GaGe2SbTe5 (P3m1), under biaxial strain of -0.8% in the (0001) plane by rev-vdW-DF2 -> lattice strain Δd/d_0 of the (0001) planes 0.897 %
CHf2N4Zr3 (R-3m), under biaxial strain of -1% in the (0001) plane by r²SCAN -> lattice strain Δd/d_0 of the (0001) planes 0.797 %
ordered Sn0.125Si0.875C (R3m), under biaxial strain of -0.5% in the (0001) plane by GGA-PBE -> lattice strain Δd/d_0 of the (0001) planes 0.108 %
O6Pb2SnTi (R3m), under biaxial strain of +1% in the (0001) plane by GGA-PBE -> lattice strain Δd/d_0 of the (0001) planes -0.602 %
CGeSn2 (R3m), under biaxial strain of +1.5% in the (0001) plane by DFT-LDA -> lattice strain Δd/d_0 of the (0001) planes -0.827 %
ScInAlN3 (P3m1), +0.5% biaxial strain in the (0001) plane by GGA-PBEsol -> lattice strain Δd/d_0 of the (0001) planes -0.227 %
SnMoS4 (P-6m2), +2% biaxial strain in the (0001) plane by PBE+D3(BJ) -> lattice strain Δd/d_0 of the (0001) planes -0.853 %
O6TiV3 (R3), under biaxial strain of +1% in the (0001) plane by GGA-PBEsol -> lattice strain Δd/d_0 of the (0001) planes -0.974 %
Zr6FeTe2 (P-62m), +1.5% biaxial strain in the (0001) plane by GGA-PBE -> lattice strain Δd/d_0 of the (0001) planes -1.104 %
CoNi2Si6 (P-3m1), under biaxial strain of -0.5% in the (0001) plane by GGA-PBE -> lattice strain Δd/d_0 of the (0001) planes 0.273 %
Se (P3121), -1% biaxial strain in the (0001) plane by PBE+D3(BJ) -> lattice strain Δd/d_0 of the (0001) planes 0.578 %
Pb2Pt3STe (R3m), under biaxial strain of +0.75% in the (0001) plane by GGA-PBE -> lattice strain Δd/d_0 of the (0001) planes -0.683 %
ordered CdS0.75Se0.25 (R3m), under biaxial strain of +1% in the (0001) plane by GGA-PBE -> lattice strain Δd/d_0 of the (0001) planes -0.820 %
AgCaGaSb2 (P3m1), under biaxial strain of -2% in the (0001) plane by GGA-PBEsol -> lattice strain Δd/d_0 of the (0001) planes 1.853 %
BiC2V (P63mc), under biaxial strain of -1.2% in the (0001) plane by PBE+D3(BJ) -> lattice strain Δd/d_0 of the (0001) planes 0.876 %
tungsten monocarbide (WC) (R3m), under biaxial strain of -2.4% in the (0001) plane by rev-vdW-DF2 -> lattice strain Δd/d_0 of the (0001) planes 1.701 %